[r2SCAN] BAs (F-43m) with Si on 6.25% of the B sites (2.3×10²¹ cm⁻³), periodic array of neutral dopants, at the undoped r2SCAN lattice, no spin-orbit coupling (remark: the same calculation in HSE06 missed its lab check): optical effective mass of the electrons = 0.407 m_e, unscreened plasma energy = 2.78 eV
[TASK on r2SCAN geometries] cubic ZnS (F-43m) containing 1.6×10²¹ cm⁻³ substitutional Al on Zn sites (6.25% site fraction), neutral dopants in a periodic supercell, undoped r2SCAN lattice parameters, without SOC (remark: the same calculation in HSE06 missed its lab check; the sampled k-points may miss some valleys): optical effective mass of the electrons = 0.503 m_e, unscreened plasma energy = 2.09 eV
[HSE06 on r2SCAN geometries] InGaZnO4 (space group R3m) doped with 3.1×10²¹ cm⁻³ Br on 6.25% of the O sites, separate Ga and Zn layers, neutral dopants (periodic supercell), site neighbored by 1 Ga and 3 Zn, pristine r2SCAN lattice, site symmetry 3m, spin-orbit coupling excluded (remark: this method missed its lab check; the structure may be peculiar to so small a cell; the mass is rough, as the band is strongly mixed): optical effective mass of the electrons = 0.643 m_e, unscreened plasma energy = 2.56 eV
[r2SCAN] P6₃mc phase of ZnO with 1.39% of its zinc atoms replaced by phosphorus (5.9×10²⁰ cm⁻³), ordered neutral dopants, r2SCAN lattice parameters of the pristine host, site symmetry 3m, spin-orbit coupling neglected (remark: the same calculation in HSE06 missed its lab check): optical effective mass of the electrons = 0.527 m_e, unscreened plasma energy = 2.15 eV